Simulation summary

| Crystal | Symmetry | Method | Result |
|---|---|---|---|
| tetragonal SrCa2Ti2O7 | #139 | r²SCAN | field gradient Vzz (Sr) 2.15 ×10²¹ V/m²; field gradient's asymmetry (Sr) 0.00; quadrupole coupling size (Sr) 15.8 MHz; highest NQR line (Sr) 2.64 MHz; field gradient Vzz (Ca) -3.85 ×10²¹ V/m²; field gradient's asymmetry (Ca) 0.00 |
| Hg2P2Se6 | C2/c | r2SCAN+rVV10 | field gradient Vzz (P) -0.85 ×10²¹ V/m²; field gradient's asymmetry (P) 0.62 |
| orthorhombic ZnAlON | #26 | r²SCAN | field gradient Vzz (Zn) -9.32 ×10²¹ V/m²; field gradient's asymmetry (Zn) 0.95; quadrupole coupling size (Zn) 27.5 MHz; highest NQR line (Zn) 7.33 MHz; field gradient Vzz (Al) -3.31 ×10²¹ V/m²; field gradient's asymmetry (Al) 0.09 |
| pentlandite-type Co8PdS8 | - | r²SCAN | field gradient Vzz (Co) -3.58 ×10²¹ V/m²; field gradient's asymmetry (Co) 0.26; quadrupole coupling size (Co) 36.4 MHz; highest NQR line (Co) 7.74 MHz |
| monoclinic SrHfGeO5 | #15 | r²SCAN | field gradient Vzz (Sr) 11.8 ×10²¹ V/m²; field gradient's asymmetry (Sr) 0.62; quadrupole coupling size (Sr) 86.8 MHz; highest NQR line (Sr) 14.0 MHz; field gradient Vzz (Hf) -39.2 ×10²¹ V/m²; field gradient's asymmetry (Hf) 0.26 |
| orthorhombic TiVMn | #74 | r²SCAN | field gradient Vzz (Ti) 0.87 ×10²¹ V/m²; field gradient's asymmetry (Ti) 0.65; quadrupole coupling size (Ti) 5.17 MHz; highest NQR line (Ti) 1.06 MHz; field gradient Vzz (V) 2.39 ×10²¹ V/m²; field gradient's asymmetry (V) 0.08 |
| orthorhombic Ba2HOBr | #67 | r2SCAN+rVV10 | field gradient Vzz (Ba) 10.6 ×10²¹ V/m²; field gradient's asymmetry (Ba) 0.08; quadrupole coupling size (Ba) 60.4 MHz; highest NQR line (Ba) 30.2 MHz; field gradient Vzz (O) -1.05 ×10²¹ V/m²; field gradient's asymmetry (O) 0.89 |
| TlHgScF6 | P312 | r²SCAN | field gradient Vzz (Tl) -0.65 ×10²¹ V/m²; field gradient's asymmetry (Tl) 0.00; field gradient Vzz (Sc) 1.11 ×10²¹ V/m²; field gradient's asymmetry (Sc) 0.00; quadrupole coupling size (Sc) 5.91 MHz; highest NQR line (Sc) 1.27 MHz |
| beta-Cu2V2O7 | #15 | r2SCAN+U | field gradient Vzz (Cu) -17.4 ×10²¹ V/m²; field gradient's asymmetry (Cu) 0.53; quadrupole coupling size (Cu) 92.7 MHz; highest NQR line (Cu) 48.5 MHz; field gradient Vzz (V) 3.47 ×10²¹ V/m²; field gradient's asymmetry (V) 0.31 |
| orthorhombic Sr2SnGeTe5 | #36 | r2SCAN+rVV10 | field gradient Vzz (Sn) -5.21 ×10²¹ V/m²; field gradient's asymmetry (Sn) 0.22; field gradient Vzz (Ge) -3.14 ×10²¹ V/m²; field gradient's asymmetry (Ge) 0.93; quadrupole coupling size (Ge) 14.9 MHz; highest NQR line (Ge) 2.29 MHz |
| tetragonal Cr2PaSbO8 | #119 | r2SCAN+U | field gradient Vzz (Sb) 4.57 ×10²¹ V/m²; field gradient's asymmetry (Sb) 0.00; quadrupole coupling size (Sb) 60.0 MHz; highest NQR line (Sb) 18.0 MHz |
| RbPb3Cl7 | C2/m | r2SCAN+rVV10 | field gradient Vzz (Rb) -5.39 ×10²¹ V/m²; field gradient's asymmetry (Rb) 0.28; quadrupole coupling size (Rb) 17.4 MHz; highest NQR line (Rb) 8.82 MHz |
| monoclinic CaB2S3O13 | #11 | r²SCAN | field gradient Vzz (Ca) 2.26 ×10²¹ V/m²; field gradient's asymmetry (Ca) 0.41; quadrupole coupling size (Ca) 2.23 MHz; highest NQR line (Ca) 0.470 MHz; field gradient Vzz (B) -0.76 ×10²¹ V/m²; field gradient's asymmetry (B) 0.15 |
| monoclinic TcI3Cl | #12 | r2SCAN+rVV10 | field gradient Vzz (Tc) -12.7 ×10²¹ V/m²; field gradient's asymmetry (Tc) 0.17; quadrupole coupling size (Tc) 39.5 MHz; highest NQR line (Tc) 6.56 MHz; field gradient Vzz (Cl) 14.3 ×10²¹ V/m²; field gradient's asymmetry (Cl) 0.01 |
| Co2NiInC | P4/mmm | r²SCAN | field gradient Vzz (Co) -2.19 ×10²¹ V/m²; field gradient's asymmetry (Co) 0.50; quadrupole coupling size (Co) 22.2 MHz; highest NQR line (Co) 4.64 MHz; field gradient Vzz (Ni) 1.62 ×10²¹ V/m²; field gradient's asymmetry (Ni) 0.00 |
| trigonal LiYbGaF6 | #163 | r²SCAN | field gradient Vzz (Li) -0.02 ×10²¹ V/m²; field gradient Vzz (Ga) 0.53 ×10²¹ V/m²; field gradient's asymmetry (Ga) 0.00; quadrupole coupling size (Ga) 2.21 MHz; highest NQR line (Ga) 1.10 MHz; field gradient Vzz (F) 8.19 ×10²¹ V/m² |